Simulation summary

MgSn2Y in I-42m, no. 121, neutral Mg(Y) defect (12-fold site), 32-atom supercell, elemental reference states by PET-MAD-S 1.6 (machine-learned potential) => energy of formation 2.2 eV
BaIrAlO6 in P312, (11-20) surface, 5.1 Å film by r2SCAN => E_surf 0.6 J/m²
Ga2N5Sc3(0 1 0) surface in Immm, no. 71, 8.9 Å slab by r2SCAN+SOC => theoretical E_gap 1.3 eV
InS4Sc8(1 0 1) surface in I4/m, no. 87, 3.4 Å slab by PBEsol => DOS within ~0.2 eV of EF 1.546 states/eV per atom
BiKPb(10-10) surface in P63mc, no. 186, 12.0 Å slab by PBEsol => E_surf 0.5 J/m²
LaNi2Si2 in P4/nmm, no. 129, neutral Si(Ni) defect (4-fold site), simulation box of 30 atoms by rVV10 => DOS within ~0.4 eV of EF 0.533 states/eV per atom
CaIrNi in C2/m, neutral Ni-on-Ir antisite, 36-atom cell by r2SCAN+rVV10 => DOS within ~0.4 eV of EF 0.703 states/eV per atom
Cd6Ru in Fm-3m, no. 225 by HSE06 => cell volume per atom 21 Å³ per atom
AgBC4N4 (silver tetracyanoborate) in P-43m, no. 215, As(N) defect, substitution level 1/16 by AM05 => theoretical largest Eg near the Fermi energy 3.570 eV, theoretical energy of the lowest unoccupied state relative to the highest occupied state 3.570 eV
Bi2Ca3Pd4(1 1 0) surface in C2/m, no. 12, 8.4 Å slab by PBEsol => DOS within ~0.2 eV of EF 0.508 states/eV per atom
O6SnV2 in P-31m, no. 162 by r2SCAN => heat of formation -2.3 eV per atom
SrSiO3 in Pm-3m, Cu substituting for Si, 1 in 8 by mTASK (remark: doubtful: the moment doesn't fit the electron count, so bands are partly filled on this k-mesh) => total magnetic moment per cell 2.335 Bohr magnetons, maximum atom-resolved spin moment 0.998 Bohr magnetons
LaPTe(0 1 0) surface in Pnma, no. 62, 8.0 Å slab by HSE06 => theoretical E_gap 0.4 eV
Y4Pd3Cu in Pmm2, neutral Pd interstitial, 32-atom cell by r2SCAN => DOS within ~0.4 eV of EF 0.636 states/eV per atom
O5Sc2Zn2(10-10) surface in P-3m1, no. 164, 5.5 Å slab by HISS => theoretical E_gap 4.1 eV
KNaLaNbO5 in P4/nmm, Mo substituting for Nb, 1 in 4 by HSE06 (remark: doubtful: differences from other cells or methods may come from unequal k-meshes, smearings or other settings) => maximum atom-resolved spin moment 0.523 Bohr magnetons
F6GaPd(0 1 0) surface in P-1, no. 2, 7.5 Å slab by PET-MAD-S 1.6 (machine-learned potential) => E_surf 0.5 J/m²
C3HfTaV(1 0 0) surface in I4mm, no. 107, 4.7 Å slab by HISS+SOC => vacuum work function 4.0 eV
As6Ga6InSb in Cm, no. 8, Sn(Ga) defect (site 5 of 6), substitution level 1/18 by HSE06 (remark: doubtful: it includes the strain energy of another functional's geometry) => ΔE_sub 1.5 eV
Al2CoNi3 in P4mm, no. 99, Ga(Al) defect (next to 4 Co and 4 Ni), substitution level 1/8 by r2SCAN (remark: doubtful) => total magnetic moment per cell 6.431 Bohr magnetons
Fe3MnSe4 in P-42m, no. 111, Au(Mn) defect, substitution level 1/4 by LDA => DOS within ~0.4 eV of EF 0.957 states/eV per atom, spin polarisation in the vicinity of the Fermi level -28.24 %, total magnetic moment per cell 4.482 Bohr magnetons, maximum atom-resolved spin moment 2.513 Bohr magnetons
BeSe (beryllium selenide) in P4/nmm, no. 129, I(Se) defect, substitution level 1/16 by r2SCAN+D3(BJ) => theoretical largest Eg near the Fermi energy 2.989 eV, theoretical energy of the lowest unoccupied state relative to the highest occupied state 0.000 eV; vs measured: undoped BeSe (F-43m): band gap = 4.2 eV
B2 ScZn in Pm-3m, (110) surface, 11.7 Å film by PBEsol => DOS within ~0.2 eV of EF 1.035 states/eV per atom
BaH6MgSr in P3m1, no. 156 by PBE0 => median energy of optical transitions 7.766 eV